Computed values

* monoclinic GeO8Si2Sn (space group C2): DFT-PBE cell parameter a 7.288 Å, b lattice parameter 7.267 Å, unit cell dimension c 7.357 Å, density 3.200 g/cm³, mean NN distance 1.674 Å, lattice parameter β (conventional cell) 90.03 degrees
* cubic Sn (tin) (space group Fd-3m), P = 8 GPa: DFT-PBEsol cell parameter a 6.233 Å, density 6.513 g/cm³, mean NN distance 2.699 Å; vs experiment: Sn (alpha, Fd-3m) at ambient pressure: a = 6.47 Å (286 K); Sn (α (gray tin, diamond cubic), Fd-3m) at ambient pressure: density = 5.77 g/cm³
* cubic ZnCo2O4 (zinc cobaltite) (space group Fd-3m): PBE+U cell parameter a 8.152 Å; vs experiment: a = 8.047 Å (spinel)
* Mn2SSe (space group P4mm), +1% biaxial strain in the (001) plane: rVV10 cell parameter a 4.013 Å, unit cell dimension c 5.240 Å, density 4.346 g/cm³, mean NN distance 2.398 Å, minimum first-shell coordination distance d_min of Se 2.496 Å, distance from selenium to the furthest atom in its first coordination sphere 2.496 Å